Benchmark for Ruddlesden-Popper SrSm2Al2O7

Lattice constant c: measured: 19.876 Å (Ruddlesden-Popper n=2) | calculated: DFT (PBEsol) 19.72 Å